Calculated properties

Al₂Y (Fd-3m), off-stoichiometric, +0.2 at.% Al by RPBE + dilute-defect thermodynamics (remark: the same calculation in r2SCAN missed its lab check on diffusion in compounds; a lower path may exist) -> Arrhenius activation energy of diffusion by Y interstitials at 300 °C, including defect formation and migration 7.20 eV